Computed values

Within rev-vdW-DF2, Cl6Cr (space group Im-3m) (at the lattice parameters of MoCl6) (remark: doubtful: the smearing may have much effect on the result) is found to have a net magnetic moment μ of 0.01 μ_B/atom.
BiRuLa2O6 (space group R3) (at 2.5 GPa) was studied in DFT-PBE, where its N(E) within ~0.2 eV of E_F equals 0.369 states/eV per atom, its spin polarization around the Fermi energy equals -98.71 % and its largest local spin magnetic moment μ_spin equals 0.776 μB.
Au3In2Sn (space group C2/m) was studied in DFT-PBE (remark: doubtful: it relaxed to a cell whose proportions differ from the given one's by over 8%), where its ΔE_f equals -0.06 eV/atom.
Al2SSe (space group P-6m2) (ε_biax = -2.25% in the (0001) plane) was studied in PET-OMAD-S+D3(BJ) (machine-learned potential) (remark: without LO-TO splitting), where its top zone-centre optical mode equals 501 cm^-1.